Formula, Functional, Remark, Result
rock-salt InTe(100)/cubic TiN(100), r²SCAN+rVV10, -, work of separation 0.865 J m-2; closest atomic contact across the interface 2.90 Å; CPD 1.49 eV
"P42/mnm MnF2(110) on Fd-3m Si(110), fit 3", r²SCAN+rVV10, -, work of separation 1.31 J m-2; closest atomic contact across the interface 1.74 Å; interface dipole 0.120 eV
LaAlO3/SrSn0.25Ti0.75O3 on NaTa0.75Nb0.25O3(001), a dielectric-dependent hybrid + SOC, -, valence-band edge of the first layer above that of the second layer 0.143 eV; calculated energy gap of the first layer 5.39 eV; calculated energy gap of the second layer 3.87 eV
monoclinic Ta₂O₅(100)/cubic MgAl₂O₄(111), r²SCAN+rVV10, -, work of separation 2.11 J m-2; closest atomic contact across the interface 1.85 Å; interface dipole 2.40 eV
orthorhombic MgTe₂O₅(001)/tetragonal CuGaS₂(110) interface, r²SCAN+rVV10 with HSE06 band edges, -, valence-band edge of the film above that of the substrate -0.588 eV; conduction-band edge of the film above that of the substrate 0.499 eV
cubic MgSe₂(110)/trigonal CaMg₂N₂(0001) interface, r²SCAN+rVV10 with HSE06 band edges, -, valence-band edge of the film above that of the substrate -0.975 eV; conduction-band edge of the film above that of the substrate -1.62 eV
SnSe/Bi₂Te₂Se van der Waals heterostructure, r²SCAN+rVV10 with HSE06 band edges, "unreliable, as it has next to no gap", conduction-band edge of the top layer above that of the bottom layer 1.70 eV
tetragonal Sm₂O₂Te(101)/xenotime TbPO₄(100) interface, r²SCAN+rVV10 with HSE06 band edges, 4f levels left out, valence-band edge of the film above that of the substrate 3.91 eV; conduction-band edge of the film above that of the substrate -1.97 eV
Cd0.3125Mg0.6875S0.8125Se0.1875/In0.25Ga0.75P on GaAs(110), HSE06 + SOC, -, valence-band edge of the first layer above that of the second layer -1.40 eV; calculated energy gap of the first layer 3.24 eV; calculated energy gap of the second layer 1.90 eV
Fm-3m CsF(110) on Ibam Ba2ZnSb2(010), r²SCAN+rVV10, -, work of separation 0.520 J m-2; closest atomic contact across the interface 2.52 Å; interface dipole -2.36 eV
cubic Xe(100)/cubic BaO(100) interface, r²SCAN+rVV10 with HSE06 band edges, -, valence-band edge of the film above that of the substrate -3.89 eV; conduction-band edge of the film above that of the substrate -0.149 eV
Ru(0001)–HfO₂(210) (polar orthorhombic hafnia type) interface, r²SCAN+rVV10 with HSE06 band edges, -, n-type SBH 2.67 eV